DFT results

r²SCAN ΔSCF on r²SCAN+rVV10 geometries run on OH-terminated amorphous InGaZnO4 (6.9 OH nm⁻²), B atom (in B2H5; bonded to 3 H and B, and to O of the surface) of reacted B2H6 (split into B2H5 (on O) and H (on Ga)), at a coverage of 0.86/nm² (remark: its lab check passed, but had no case like this; one small patch, and a learned potential made the glass; the surface is metastable, as it has a lower form; other products may be lower) finished: B 1s core-electron binding energy (CEBE) from the adsorbate-free substrate's vacuum level on a scale anchored to one measured line = 196.63 eV
HSE06 run on α-quartz O2Si [P3221, trigonal], Ge_{Si}-H_{i} associate, charge 0, spin 1/2, about C1 symmetry, nucleus: Ge with 3 O at 1.74 to 1.80 Å, part of the defect and with the most spin (remark: this charge is never the stable one; the isotropic part lacks core polarization) finished: ⁷³Ge isotropic HF parameter a = -728 MHz, anisotropic ⁷³Ge hyperfine coupling constant b (A∥ = a + 2b) = -21.6 MHz